Calculated properties

[HSE06 on r²SCAN geometries] amorphous phase of InGaZnO4 (270 K/ps quench), O atom (neighbours Ga at 1.86 Å (which has 4 O), Ga at 2.10 Å (4 O), In at 2.16 Å (6 O), In at 2.23 Å (6 O); 2.35 Å from the defect) at interstitial H (charge -1; as H on metal; nearest metals Ga at 1.7 Å, Ga at 1.8 Å, Ga at 2.5 Å, In at 2.8 Å and Ga at 3.2 Å) (remark: such values missed their lab check; a learned potential made the glass; usually not the lowest form at this charge; includes a lasting rearrangement of the glass): ¹⁷O quadrupole coupling constant (C_Q) = 1.84 MHz, quadrupolar asymmetry parameter ηQ = 0.70